| crystal | symmetry | functional | magnetic moment [μB/atom] |
|---|---|---|---|
| ThGa2 | P6/mmm | r2SCAN | 0.00 |